[rev-vdW-DF2//r²SCAN+rVV10] TiN(100) (clean surface), reaction MoCl5 → MoCl4* + Cl* at a full inhibitor layer of acetone (bound by acetone → C3H5O* + ½ H2; 3.4 per nm²), slab cell with a surface area of 1.78 nm² (remark: not checked against measurements): reaction energy to the adsorbed products, relative to the separated reactants = -2.95 eV
[HSE06-D3(BJ)//r²SCAN+rVV10] Si(100)-(2×1), with one NH2 and one H on each dimer, and every NH2 on the same side of the row, reaction Si-H* + MoOCl4 → Si-(MoOCl4·H)*, 1.18 nm² cell (remark: not checked against measurements): reaction energy to the adsorbed products, relative to the separated reactants = -0.95 eV
[r²SCAN+rVV10] clean (111) facet of Cu, reaction Ru(EtCp)2 → C14H17Ru* + H* (by C-H scission; Ru(EtCp)2 = bis(ethylcyclopentadienyl)ruthenium) at a full inhibitor layer of 1,2,4-triazole (bound by triazole → C2H2N3* + ½ H2; 5.4 per nm²), slab cell with a surface area of 1.48 nm² (remark: not checked against measurements; the inhibitors move aside, over an unknown barrier): reaction energy to the adsorbed products, relative to the separated reactants = 0.31 eV
[optB88-vdW//r²SCAN+rVV10] clean (110) facet of Mo, reaction CoCp2 → Co(C5H5)* + C5H5* (CoCp2 = bis(cyclopentadienyl)cobalt), slab cell with a surface area of 1.12 nm² (remark: not checked against measurements): reaction energy to the adsorbed products, relative to the separated reactants = -4.77 eV
[rev-vdW-DF2//r²SCAN+rVV10] amorphous MoO3 with an OH density of 4.1 nm⁻², as a model of native Mo oxide, reaction MoCl5 → MoCl4* + Cl* at a full inhibitor layer of (dimethylamino)trimethylsilane (bound by SiMe3(NMe2) + H* → SiC3H9* + C2H7N; 2.7 per nm²), slab cell with a surface area of 1.46 nm² (remark: not checked against measurements; a product has no bond to the surface, and might desorb; an electron may have moved between the precursor and the surface; its electronic state is in doubt; may be too low, as electrons probably enter the slab's coarsely sampled conduction band; one patch of a glass that a learned potential made): reaction energy to the adsorbed products, relative to the separated reactants = -0.81 eV
[optB88-vdW//r²SCAN+rVV10] HfO2(-111) (monoclinic, hydroxylated, terminal OH 2.3/nm², bridging OH 2.3/nm²), reaction Mo(CO)6 → MoC6O6* (in which the surface's O-H bond parts), slab cell with a surface area of 1.31 nm² (remark: not checked against measurements): reaction energy to the adsorbed products, relative to the separated reactants = -0.94 eV
[optB88-vdW//r²SCAN+rVV10] bare cubic TaN(100), distorted, reaction C4H10O3P* + H2O → BuPO3H2 + OH* at a full inhibitor layer of butylphosphonic acid (bound by BuPO3H2 → PC4H10O3* + ½ H2; 5.2 per nm²), 1.54 nm² cell (remark: r2SCAN+rVV10 missed its lab check on layers' densities and losses; a structure isn't fully relaxed; its electronic state is in doubt; other bonds change too; the ideal slab's distortion is peculiar to this cell; the reference surface relaxed to a lower form): ΔEr for non-interacting reactants going to non-interacting products = 2.73 eV, desorption energy of the gaseous by-product = 2.66 eV
[optB88-vdW//r²SCAN+rVV10] clean (001) surface of C54-type TiSi2, reaction Hf(NMe2)4 → C8H23HfN4* + H* (by C-H scission; Hf(NMe2)4 = tetrakis(dimethylamido)hafnium) at a full inhibitor layer of ethanol (bound by EtOH → C2H5O* + H*; 5.1 per nm²), less one molecule per cell,, slab cell with a surface area of 1.57 nm² (remark: not checked against measurements; a product has no bond to the surface, and might desorb; the inhibitors move aside, over an unknown barrier; the slab has a lower form): reaction energy to the adsorbed products, relative to the separated reactants = 0.80 eV
[r²SCAN+rVV10] hydroxylated monoclinic ZrO2(-111), with 4.5 bridging OH per nm², carrying the product of O-H* + Ru(cymene)(chd) → O-Ru(cymene)(chd·H)*, reaction Ru(cymene)(chd·H)* + H2 → Ru(chd·H)(H2)* + cymene (with the co-reactant's H-H bond parted), slab cell with a surface area of 1.33 nm² (remark: not checked against measurements): ΔEr for non-interacting reactants going to non-interacting products = 1.83 eV
[optB88-vdW//r²SCAN+rVV10] bare W(110), reaction C6H5S* + H2 → PhSH + H* at a full inhibitor layer of benzenethiol (bound by PhSH → C6H5S* + ½ H2; 2.0 per nm²), 1.48 nm² cell (remark: r2SCAN+rVV10 missed its lab check on layers' densities and losses): reaction energy to the adsorbed products, relative to the separated reactants = 1.08 eV, ΔEr for non-interacting reactants going to non-interacting products = 3.34 eV, desorption energy of the gaseous by-product = 2.26 eV
[r²SCAN+rVV10] amorphous SiO2 with 4.1 OH per 100 Å² of surface, reaction O-H* + Mo(MeCp)(CO)2(NO) → O-Mo(CO)2(NO)* + MeCpH (Mo(MeCp)(CO)2(NO) = dicarbonyl(methylcyclopentadienyl)(nitrosyl)molybdenum) at a full inhibitor layer of (dimethylamino)trimethylsilane (bound by SiMe3(NMe2) + H* → SiC3H9* + C2H7N; 2.8 per nm²), less one molecule per cell,, slab cell with a surface area of 1.45 nm² (remark: not checked against measurements; includes a rearrangement of the surface; one patch of a glass that a learned potential made; the slab has a lower form): reaction energy to the adsorbed products, relative to the separated reactants = 0.04 eV
[optB88-vdW//r²SCAN+rVV10] amorphous WO3 with 4.1 OH per nm² (a model of tungsten's native oxide), carrying the product of O-H* + Mo(MeCp)(CO)2(NO) → O-Mo(CO)2(NO)* + MeCpH, reaction Mo(CO)2(NO)* + H2 → MoH(CO)2(NO)* + H* (with that H on an atom that held the fragment), slab cell with a surface area of 1.46 nm² (remark: not checked against measurements; one patch of a glass that a learned potential made; the path was followed in a higher electronic state; the precursor's own reaction is doubtful): reaction energy to the adsorbed products, relative to the separated reactants = 0.97 eV
[optB88-vdW//r²SCAN+rVV10] non-crystalline RuO2 skin on Ru(0001) carrying 3.8 OH groups per nm² (native oxide of ruthenium, modelled), reaction [C4H9S]* + MoCl5 → Cl* + [C4H9S]MoCl4 at a full inhibitor layer of butanethiol (bound by BuSH + OH* → C4H9S* + H2O; 3.8 per nm²), slab cell with a surface area of 1.57 nm² (remark: not checked against measurements; its electronic state is in doubt; one patch of a glass that a learned potential made): reaction energy to the adsorbed products, relative to the separated reactants = -1.50 eV, ΔEr for non-interacting reactants going to non-interacting products = 0.47 eV
[optB88-vdW//r²SCAN+rVV10] bare Ru(0001), reaction HfCl4 → HfCl3* + Cl* at a full inhibitor layer of 1,2-ethanedithiol (bound by ethanedithiol → C2H5S2* + ½ H2; 3.2 per nm²), less one molecule per cell,, 1.57 nm² cell (remark: not checked against measurements): reaction energy to the adsorbed products, relative to the separated reactants = -2.68 eV
[r²SCAN+rVV10] clean NiSi(010) (Pnma setting, b the shortest axis), reaction Hf(NMe2)4 → Hf(NMe2)3* + NMe2* (with further changes of bonds; Hf(NMe2)4 = tetrakis(dimethylamido)hafnium), slab cell with a surface area of 1.13 nm² (remark: not checked against measurements; other bonds change too; the slab has a lower form): reaction energy to the adsorbed products, relative to the separated reactants = -4.05 eV
[RPBE//r²SCAN+rVV10] TiC(100) (clean surface), reaction Mo(CO)6 → Mo(CO)5* + CO*, slab cell with a surface area of 1.21 nm² (remark: not checked against measurements): energy of the adsorbed products relative to the separated reactants, with surface annealing = 0.90 eV
[rev-vdW-DF2//r²SCAN+rVV10] Si0.5Ge0.5(100), with OH on each dimer's Si and H on its Ge, on alternate sides of the row, reaction O-[C3H9Si]* + MoCl5 → O-MoCl4* + [C3H9Si]Cl at a full inhibitor layer of (dimethylamino)trimethylsilane (bound by SiMe3(NMe2) + H* → SiC3H9* + C2H7N; 3.3 per nm²), less one molecule per cell,, 1.22 nm² cell (remark: not checked against measurements; one random arrangement of the alloy): reaction energy to the adsorbed products, relative to the separated reactants = 0.33 eV, ΔEr for non-interacting reactants going to non-interacting products = -0.46 eV
[rev-vdW-DF2//r²SCAN+rVV10] OH-covered wurtzite CoO(0001) (5.7 bridging OH/nm²) as a model for the native oxide on Co, reaction Si(nPr)(OMe)3 → Si(nPr)(OMe)2* + OMe* (Si(nPr)(OMe)3 = trimethoxy(propyl)silane), slab cell with a surface area of 1.40 nm² (remark: not checked against measurements; this method nearly closes the oxide's gap): energy of the adsorbed products relative to the separated reactants, with surface annealing = -1.78 eV
[ωB97M-V//r²SCAN+rVV10] amorphous Al2O3 with 7.2 OH per 100 Å² of surface, reaction GeCl4 → GeCl3* + Cl* (with one of the surface's OH pulled off it and onto the Ge, so that the unit has no bond to the surface), slab cell with a surface area of 1.11 nm² (remark: not checked against measurements; a product has no bond to the surface, and might desorb; one patch of a glass that a learned potential made; the slab has a lower form): reaction energy to the adsorbed products, relative to the separated reactants = -1.09 eV
[r²SCAN+rVV10] (0001) surface of β-Si3N4 bearing 6.0 Si-H bonds and 6.0 NH groups per square nanometer, reaction MoF6 → MoF5* + F* (opening one of the surface's Si-N bonds), slab cell with a surface area of 1.50 nm² (remark: not checked against measurements): reaction energy to the adsorbed products, relative to the separated reactants = 0.12 eV